First-principles data

We ran GGA-PBE on BaCa3F4Cl4 [I4mm] and found that its VRH shear modulus G is 14.59 GPa, its VRH Young's modulus is 39.15 GPa, its highest zone-center phonon frequency of the computed cell is 351.1 cm-1, its ΔE_mix vs. P4/nmm CaFCl and P4/nmm BaFCl is 36.26 meV/atom, its ν_VRH is 0.342 and its polycrystalline longitudinal sound velocity is 4.248 km/s.